{"compound": "CsTlZn2Sb2", "space_group": "P-3m1", "system": "(11-20) facet, 4.5 Å film", "method": "HISS", "IP [eV]": 4.16}
{"compound": "Pb2FeBiO6", "space_group": "C2/m", "system": "(010) surface, 5.7 Å film", "method": "PBEsol", "remark": "not the ground state", "IP [eV]": 5.20}
{"compound": "Na2ZrCl6", "space_group": "R-3", "system": "2D sheet, 1 layer", "method": "MS-PBEl", "IP [eV]": 8.35}
{"compound": "MgZn2S2Te", "space_group": "Imm2", "system": "(1 0 0) facet, 8.0 Å film", "method": "r²SCAN+D4", "IP [eV]": 5.46}
{"compound": "CsMgBi", "space_group": "P4/nmm", "system": "(100) surface, 7.5 Å film", "method": "HSE06", "IP [eV]": 3.52}
{"compound": "Sc2S3", "space_group": "Fddd", "system": "(0 1 0) facet, 7.7 Å film", "method": "r²SCAN+rVV10", "IP [eV]": 5.71}
{"compound": "ZrSSe", "system": "2D sheet", "method": "BLYP", "remark": "doubtful", "IP [eV]": 5.44}
{"compound": "SrSn2Te3", "space_group": "Pmc21", "system": "(110) surface, 8.0 Å film", "method": "PBEsol", "IP [eV]": 4.41}
{"compound": "Mg2CdN2", "space_group": "I4/mmm", "system": "(1 1 0) facet, 6.6 Å film", "method": "r2SCAN", "IP [eV]": 4.34}
{"compound": "Ra2PbTeO6", "space_group": "Fm-3m", "system": "(1 1 0) facet, 9.2 Å film", "method": "r2SCAN", "IP [eV]": 4.94}
{"compound": "MgSiO3 post-perovskite", "space_group": "Cmcm", "system": "(110) surface, 7.7 Å film", "method": "PBEsol+D3(BJ)", "IP [eV]": 5.80}
{"compound": "Pb3SSeTe", "space_group": "P21/m", "system": "(110) surface, 7.7 Å film", "method": "WC", "IP [eV]": 4.64}
{"compound": "Sb6S3Se2Te4", "space_group": "Cm", "system": "sheet, 2 layers", "method": "r²SCAN+D3(BJ)", "remark": "doubtful", "IP [eV]": 4.99}
{"compound": "LiC2HO2", "space_group": "P-1", "system": "(0 1 0) facet, 4.7 Å film", "method": "PBEsol", "IP [eV]": 6.18}
{"compound": "Ga2STe2", "space_group": "Imm2", "system": "(1 0 0) facet, 12.3 Å film", "method": "SG4", "IP [eV]": 5.40}
{"compound": "Sb6S4Se2Te3", "system": "neutral S on the Se site (3-fold site) in a sheet, 30-atom cell", "method": "LDA", "remark": "doubtful", "IP [eV]": 5.21}
{"compound": "TlPbBr3", "space_group": "Cmcm", "system": "(1 0 0) facet, 8.7 Å film", "method": "r2SCAN", "IP [eV]": 6.30}
{"compound": "ScTaCo2Bi2", "space_group": "Pmn21", "system": "(100) surface, 6.4 Å film", "method": "r2SCAN", "IP [eV]": 4.12}
{"compound": "CdSe", "system": "(10-10) thin film, about 11 Å thick, with S for the outermost Se", "method": "HSE06@PBE", "IP [eV]": 6.42}
{"compound": "CsAcSSe", "space_group": "R3m", "system": "(11-20) facet, 4.5 Å film", "method": "TASK", "IP [eV]": 4.60}
{"compound": "ordered WS1.5Te0.5", "space_group": "C2/m", "system": "2D sheet, 1 layer", "method": "r²SCAN+D3(BJ)", "remark": "doubtful", "IP [eV]": 5.97}
{"compound": "BaPo", "space_group": "Fm-3m", "system": "(110) surface, 5.0 Å film", "method": "sX-LDA", "IP [eV]": 4.72}
{"compound": "Na2CrO4", "space_group": "I-42m", "system": "(1 0 0) facet, 13.8 Å film", "method": "HSE06", "IP [eV]": 7.76}
{"compound": "Rb2NiBr5", "space_group": "I4mm", "system": "(100) surface, 7.4 Å film", "method": "r2SCAN", "IP [eV]": 6.47}
{"compound": "CdSn3Se4", "space_group": "R-3m", "system": "(10-10) facet, 3.6 Å film", "method": "PBEsol", "IP [eV]": 4.55}
{"compound": "Ba2SnBi2", "space_group": "Cmc21", "system": "(100) surface, 4.7 Å film", "method": "HSE06", "IP [eV]": 3.94}
{"compound": "HgZn2S3", "space_group": "P2_1", "system": "(1 1 0) facet, 7.6 Å film", "method": "HISS", "IP [eV]": 6.99}
{"compound": "PtSe", "space_group": "P4_2/m", "system": "(1 0 1) facet, 9.6 Å film", "method": "TASK", "IP [eV]": 5.33}
{"compound": "MgCd2Se2Te", "space_group": "P3m1", "system": "(11-20) surface, 4.4 Å film", "method": "WC", "IP [eV]": 5.90}
{"compound": "SrRuPF", "space_group": "P4/nmm", "system": "(1 0 0) facet, 4.0 Å film", "method": "r2SCAN", "IP [eV]": 4.00}
{"compound": "RbLaS2", "space_group": "R-3m", "system": "(11-20) facet, 4.3 Å film", "method": "r2SCAN", "IP [eV]": 4.88}
{"compound": "Sb2SeTe2", "space_group": "P2/m", "system": "2D sheet, 3 layers", "method": "r²SCAN+D3(BJ)", "IP [eV]": 4.94}